DFT results

Task: estimate the r²SCAN+rVV10 result for Ag1 Al5 in C2/m.
Answer: volume 16.2 Å³ per atom